Simulation summary

[r2SCAN meta-GGA] AlCr2VB4 [Pmmm, orthorhombic], zirconium incorporated on the vanadium sublattice, 1-in-4 replacement: average DOS within approximately ±0.4 eV of the Fermi level = 0.363 states/eV per atom
[WC] Mn3Ge [Pm-3m, cubic] (remark: doubtful: it includes the strain energy of another functional's geometry): formation energy = 0.0 eV/atom
[HSE03] PdGdSb, slab cut parallel to the (10-10) plane, approximately 8 Å thick, with Ni on the outermost Pd sites: ionization potential = 4.6 eV
[r2SCAN meta-GGA] CsCl-type InRh [Pm-3m, cubic], cadmium incorporated on the indium sublattice, 1-in-16 replacement: substitution energy = 0.2 eV
[r2SCAN meta-GGA] AuNaS [P63/mmc, hexagonal], neutral gold vacancy, 24 atoms per supercell (remark: doubtful: the cell's symmetry or starting geometry may have kept it from a lower structure): mean outward NN displacement Δr around the defect = -0.031 Å, maximum atomic displacement in the host lattice = 0.193 Å
[PBEsol+SOC] delafossite GaCuO2 [R-3m, rhombohedral], manganese incorporated on the copper sublattice, 25% Mn doping: net μ_spin per cell = 4.031 μ_B, maximum site-projected spin moment = 3.765 μ_B, largest orbital moment magnitude on any atom = 0.018 μ_B
[DFT-LDA] Cu2PtFe (110) surface [P4mm, tetragonal], thickness t = 5.7 Å: total magnetic moment per atom = 0.8 μ_B/atom
[OFR2] TiZrSn2S4Se4 [P-1, triclinic] (remark: doubtful: it includes the strain energy of another functional's geometry): enthalpy of mixing ΔH_mix from the C2/m end members SnZrS2Se2 and SnTiS2Se2 = 4.067 meV atom⁻¹
[r2SCAN meta-GGA] Ir7Ta [Fm-3m, cubic]: average DOS within approximately ±0.4 eV of the Fermi level = 0.704 states/eV per atom
[HSE06 hybrid DFT] Au5Ag2In3 [C2/c], (001) surface, 5.2 Å film (remark: doubtful: it includes the strain energy of another functional's geometry): γ_surf = 0.7 J m-2
[MACE-MPA-0 (machine-learned potential)] NiSbAs [Pmn21, orthorhombic]: min. optical phonon freq. at Γ (imag. as negative) = 95.57 1/cm
[GGA-PBEsol] V2ZnO4 [I41/amd, tetragonal], silicon incorporated on the zinc sublattice, 1-in-4 replacement (remark: not the ground state; doubtful): average DOS within approximately ±0.4 eV of the Fermi level = 0.427 states/eV per atom, spin polarization P close to the Fermi level = 53.24 %, net μ_spin per cell = 7.807 μ_B, maximum site-projected spin moment = 1.659 μ_B